Calculated properties

Formula  Symmetry  System  Method  Average volume per atom [Å³ per atom]
Zr3Fe4Sb2  P-62m  under uniaxial strain of +1.5% in the [11-20] direction  PBE  17.2
CaZnW2O8  P2  -  PBEsol  11.9